{"compound": "O lattice diffusion in face-centred cubic Cu", "method": "r²SCAN", "remark": "this method missed its lab check", "total activation energy for diffusion [eV]": 0.59}
{"compound": "Ni diffusion along the Σ5 (210)[001] symmetric tilt grain boundary in fcc Ag", "method": "GGA-PBEsol", "remark": "the same calculation in r2SCAN missed its lab check; may depend on the cell's width", "total activation energy for diffusion along [001] [eV]": 0.98, "total activation energy for diffusion along [1-20] [eV]": 1.09, "minimum activation energy over directions, referenced to bulk diffusion [eV]": -1.02, "difference between grain-boundary and bulk activation energies plus segregation energy (lowest-barrier direction) [eV]": -1.31}
{"compound": "diffusion of copper along a Σ7 (321)[-111] symmetrical tilt grain boundary in face-centered cubic aluminum", "method": "RPBE", "remark": "the same calculation in r2SCAN missed its lab check", "total activation energy for diffusion along [-111] [eV]": 0.86, "total activation energy for diffusion along [1-45] [eV]": 0.86, "minimum activation energy over directions, referenced to bulk diffusion [eV]": -0.28, "difference between grain-boundary and bulk activation energies plus segregation energy (lowest-barrier direction) [eV]": -0.62}
{"compound": "C bulk diffusion in W (bcc)", "method": "GGA-PBEsol", "remark": "the same calculation in r2SCAN missed its lab check", "total activation energy for diffusion [eV]": 1.56}